the reaction Ru(EtCp)(dmpd)* + O* → Ru(CH3C(CH)CHC(CH2)CH3)(EtCp)* + OH* on Ru(0001), dmpd: 2,4-dimethylpentadienyl by r2SCAN+rVV10//rev-vdW-DF2 (remark: this method puts whole depositions too far uphill; an adsorbed state has a lower form, perhaps behind a barrier) -> ΔE_rxn (species adsorbed separately) -2.30 eV
scission of a ring bond in cyclo[CCCH(O)CHCHCH]*, yielding CHCHCHCCCHO*, on Mo(110) by optB88-vdW//rev-vdW-DF2 (remark: not checked against measurements) -> ΔE_rxn (species adsorbed separately) -0.74 eV